DFT results

r2SCAN with semicore states gives an O atom (bonded to 1 In, 1 Ga and 1 Zn at 1.82 to 2.10 Å) in amorphous InGaZnO_x (In/Ga/Zn molar ratio 3/1/1) (quenched sample no. 3, free of defects) (remark: such values missed their lab check; a learned potential made the glass; the sign means little, as η is near 1) a quadrupole coupling C_Q of ¹⁷O of 3.86 MHz.
HSE06 on r2SCAN geometries (VASP) gives Sb substituting for Si at an intrinsic stacking fault (ISF) on (111) in cubic Si (silicon) [Fd-3m] (q = +1, with respect to the same defect in the bulk) (remark: not checked against measurements; may be wrong, to judge by measurements) a site energy (0.4 Å from the fault's middle, in hexagonal stacking) of -0.039 eV and a site energy (2.8 Å from the fault's middle, in hexagonal stacking) of -0.036 eV.
DD-PBE0 predicts that a-InGaZnO (In:Ga:Zn = 2:2:1) with one O atom replaced by N (at an O site with original bond lengths of 1.85 and 1.86 Å (Ga–O) and 2.25 Å (In–O), E<sub>F</sub> at the CBM, relative to ½N<sub>2</sub> and ½O<sub>2</sub>) (remark: a learned potential made the glass; not checked against measurements, and a related check on crystals missed; a single hole may be bound too weakly; one site in one model) has a formation energy (charge 0) of 4.65 eV.
HISS gives N occupying the oxygen site in underdense a-InGaZnO<sub>4</sub> (ρ = 4.75 g cm⁻³) (on a threefold-coordinated O site with Ga (1.83, 1.85 Å) and Zn (1.90 Å) neighbors in the pristine host) (remark: a learned potential made the glass; not checked against measurements, and a related check on crystals missed; a single hole may be bound too weakly; one site in one model; includes a lasting rearrangement of the glass) an effective correlation energy U of 1.55 eV.
ωB97M-V//ωB97X-D3(BJ) predicts that gaseous TaMe3 (name: trimethyltantalum) (remark: a ground state's spin is unsure) has a Ta 5d share of the extra electron's orbital in the relaxed anion of 54 %, a Ta 6s share of the extra electron's orbital in the relaxed anion of 30 %, a share of the extra electron's orbital in the relaxed anion that lies outside the free atoms' occupied shells of 8 % and a root-mean-square radius of the extra electron's orbital in the relaxed anion of 2.4 Å.
transition-state theory on r2SCAN+rVV10 predicts that the reaction Si-CH3 + H2 → Si-H + CH4 of one molecule with one Si-CH3 bond in organosilicate glass (SiCOH) with one methyl group to each Si (modelled as Si22C22O33H66) (at one 1.85 Å bond picked for a low product, with the attacked Si bonded to 3 O and 1 C, and the leaving C to 3 H and 1 Si at angles of 110°, 110° and 113° to the bond) (remark: not checked against measurements; the glass is a bond-switching model; other bonds change too; no tunnelling or back reaction) has a log10 of the prefactor in s⁻¹ (including the zero-point term, 900 °C) of 10.9.
scalar-relativistic CCSD(T) gives a single gas-phase pair of neutral Li and Rh atoms (lowest-lying state found, central collision (b = 0), energy in the centre-of-mass frame) (remark: not checked against measurements) a distance of closest approach (at 1000 eV) of 0.3211 Å and a distance of closest approach (at 3000 eV) of 0.1881 Å.
r2SCAN-D4//ωB97X-D3(BJ) predicts that the gas-phase ion-pair formation e⁻ + MoO2(NMe2)2 → MoO(NMe2)2⁺ + O⁻ + e⁻ (remark: not checked against measurements) has a thermochemical threshold energy at 0 K of 11.49 eV.